Simulation summary

We ran SevenNet-l3i5 (machine-learned potential) on K2NaCuF6 in Fm-3m (remark: not the ground state) and found that its Hill-averaged shear modulus G$_{H}$ is 23.31 GPa, its E$_{VRH}$ is 59.77 GPa, its elastic stiffness constant C$_{11}$ is 87.59 GPa, its elastic stiffness constant C$_{12}$ is 24.81 GPa, its elastic stiffness constant C$_{44}$ is 19.07 GPa and its Poisson's ratio (Hill) is 0.282.

We ran PET-OMat-S (machine-learned potential) on V$_{3}$SnGe$_{5}$ in #5 and found that its Hill-averaged shear modulus G$_{H}$ is 77.17 GPa, its E$_{VRH}$ is 193.5 GPa, its highest zone-center phonon frequency of the computed cell is 269.2 cm-1, its energy of mixing ΔE$_{mix}$ (reference states: VGe$_{2}$ and VSn$_{2}$, both in space group P6222) is 30.33 meV/atom, its Poisson's ratio (Hill) is 0.254 and its longitudinal wave speed c$_{L}$ in a polycrystal is 5.607 km/s.

We ran MACE-MPA-0+D3(BJ) (machine-learned potential) on CdHgGeSiP$_{4}$ in #82 and found that its Hill-averaged shear modulus G$_{H}$ is 26.29 GPa, its E$_{VRH}$ is 71.34 GPa, its elastic stiffness constant C$_{11}$ is 118.6 GPa, its elastic stiffness constant C$_{12}$ is 76.31 GPa, its elastic stiffness constant C$_{13}$ is 71.12 GPa and its elastic stiffness constant C$_{33}$ is 88.21 GPa.

We ran SevenNet-0 (machine-learned potential) on Zr$_{4}$C$_{3}$O in #65 and found that its Hill-averaged shear modulus G$_{H}$ is 119.4 GPa, its E$_{VRH}$ is 307.2 GPa, its Poisson's ratio (Hill) is 0.286, its longitudinal wave speed c$_{L}$ in a polycrystal is 7.729 km/s, its polycrystalline shear wave velocity is 4.232 km/s and its θ$_{D}$ from elastic constants is 597.8 K.